Computed values

Formula  Symmetry  Theory  Result  experiment
Cd4 Ni1 Ti4  I4/mmm  r2SCAN meta-GGA  density 7.28 g/cm³; energy above competing phases 31 meV/atom; cohesive energy 3.18 eV/atom; states at Fermi level 0.75 per eV per atom  -
Ba3GeO  Pnma  r2SCAN meta-GGA  density 5.35 g/cm³; energy above competing phases -29 meV/atom; cohesive energy 4.08 eV/atom  -
Ba1 Cu2 Se2 Si1 Te2  P3121  r2SCAN+rVV10  density 5.49 g/cm³; cohesive energy 3.95 eV/atom  -
Ca2IrTaO6  P21/c  r2SCAN meta-GGA  density 7.73 g/cm³; energy above competing phases 43 meV/atom; cohesive energy 6.31 eV/atom  -
Al4 Cu1 Ga3 N24 Ta1 V5 Zn10  P1  r2SCAN meta-GGA  density 5.49 g/cm³; energy above competing phases 35 meV/atom; cohesive energy 4.68 eV/atom  -
Au3 Ti1  I4/mmm  r2SCAN meta-GGA  density 15.57 g/cm³; energy above competing phases 60 meV/atom; cohesive energy 4.05 eV/atom; states at Fermi level 0.34 per eV per atom  -
bismuth scandate  Pca21  r2SCAN meta-GGA  density 7.36 g/cm³; cohesive energy 5.50 eV/atom  -
Al3 La3 Ni2 Pt1  P-62m  r2SCAN meta-GGA  density 7.24 g/cm³; cohesive energy 4.86 eV/atom; states at Fermi level 0.665 per eV per atom  -
Mn3 O8 V3  C2/m  r2SCAN meta-GGA  density 4.84 g/cm³; energy above competing phases 3 meV/atom; cohesive energy 5.69 eV/atom  -
Hf1 K2 O3  Immm  r2SCAN+rVV10  density 5.72 g/cm³; energy above competing phases 189 meV/atom; cohesive energy 5.45 eV/atom  -
barium peroxide  P42/mnm  r2SCAN meta-GGA  density 5.20 g/cm³; energy above competing phases 69 meV/atom; cohesive energy 4.59 eV/atom  BaO2 (tetragonal, I4/mmm): density 5.43 g/cm³
Se1 Te7 W4  P63mc  r2SCAN+rVV10  density 9.39 g/cm³; energy above competing phases 35 meV/atom; cohesive energy 4.63 eV/atom  -
Ba1 K1 Rb1 Si1 Te4  I222  r2SCAN+rVV10  density 4.49 g/cm³; cohesive energy 3.45 eV/atom  -
Ge1 Li5 S2  P-3m1  r2SCAN+rVV10  density 2.24 g/cm³; energy above competing phases 25 meV/atom; cohesive energy 3.48 eV/atom  -
LiHgAl3Si3O12  P63  r2SCAN meta-GGA  density 3.36 g/cm³; energy above competing phases 67 meV/atom; cohesive energy 5.82 eV/atom  -
As1 Ga3 Ge2 Mo3  Fdd2  r2SCAN+rVV10  density 8.84 g/cm³; cohesive energy 4.41 eV/atom; states at Fermi level 0.539 per eV per atom  -